Simulation summary

DFT-r2SCAN predicts that La2AgZn2 (C2/m) has a resistivity times mean free path along worst axis of 29.6 ×10⁻¹⁶ Ω m².
DFT-r2SCAN gives Sc2RuAu intermetallic (P4/mmm) a resistivity times mean free path along worst axis of 14.9 ×10⁻¹⁶ Ω m².
DFT-r2SCAN gives SrAg2Ga2 intermetallic (P4/nmm) a resistivity times mean free path along worst axis of 29.9 ×10⁻¹⁶ Ω m².
DFT-r2SCAN predicts that CsRb2ZnF6 (cesium rubidium zinc fluoride) (P21/c) has a resistivity times mean free path along worst axis of 65.9 ×10⁻¹⁶ Ω m² and a spin polarisation of current of -100 %.
DFT-r2SCAN predicts that Hf3Pt4 intermetallic (R-3) has a resistivity times mean free path along worst axis of 27.2 ×10⁻¹⁶ Ω m².
DFT-r2SCAN predicts that ScPd15Zn4 (P4/mmm) has a resistivity times mean free path along worst axis of 14.6 ×10⁻¹⁶ Ω m².
DFT-r2SCAN predicts that Sc2Fe5AlB2 (P4/mbm) has a resistivity times mean free path along worst axis of 24.8 ×10⁻¹⁶ Ω m² and a spin polarisation of current of 45 %.
r2SCAN+rVV10 predicts that NiCr2Te6 (nickel chromium telluride) (P-31m) has a resistivity times mean free path along worst axis of 51.3 ×10⁻¹⁶ Ω m².